## Pd2B (Pnnm, No. 58), (011) top surface, current along [100], single crystal with fully diffuse surfaces
r2SCAN + a Boltzmann size-effect model results
remark: not checked against measurements; its bulk resistivity comes from a calculation that missed its lab check
295 K resistivity of a square nanowire, 5 nm × 5 nm cross-section: 38.8 μΩ·cm
295 K resistivity of a square nanowire, 10 nm × 10 nm cross-section: 23.8 μΩ·cm
295 K resistivity of a square nanowire, 20 nm × 20 nm cross-section: 16.4 μΩ·cm

## monoclinic ZrO2 (P21/c), C on Zr's site, neutral, C relaxed off the site, like an interstitial beside a vacancy
HSE results
on-site force constant of C along the softest direction: 25.1 eV/Å²
C self-force constant in the principal direction of intermediate stiffness: 67.4 eV/Å²
on-site spring constant k_max of carbon in the direction of greatest stiffness: 82.4 eV/Å²